Simulation summary

| Compound | Space group | Method | Remark | Net magnetic moment [μB per atom] |
|---|---|---|---|---|
| tetragonal Sn16Zn8Cd7RhSb32 | P-4, No. 81 | r2SCAN+rVV10 | - | 0.0 |
| tetragonal AlPtMgLi | P4/nmm, No. 129 | DFT-r2SCAN | - | 0.0 |
| In2AlN3 | Imm2 | r2SCAN+rVV10 | - | 0.0 |
| orthorhombic ZnSrBaP2 | Cmc2_1, No. 36 | r2SCAN+rVV10 | - | 0.0 |
| orthorhombic ordered Ga0.5Al0.5N | Pmc2_1, No. 26 | DFT-HSE06 | - | 0.0 |
| monoclinic Sn7RhZn8Cu8Ag8Se32 | C2, No. 5 | r2SCAN+rVV10 | - | 0.0 |
| orthorhombic In2BaTe2Se2 | Cccm, No. 66 | DFT-r2SCAN | - | 0.0 |
| orthorhombic Zr16BePb15O48 | Imm2, No. 44 | DFT-r2SCAN | - | 0.0 |
| triclinic PdMn8Sr8Na7H48 | P1, No. 1 | DFT-HSE06 | the magnetic order is undecided | 0.1 |
| orthorhombic TiRb2Te2Se | Cmc2_1, No. 36 | r2SCAN+rVV10 | - | 0.0 |
| triclinic Cs8Mg3Cd(SeO4)8·24H2O | P-1, No. 2 | DFT-r2SCAN | - | 0.0 |
| ScSe2 | C2/m | DFT-r2SCAN | - | 0.0 |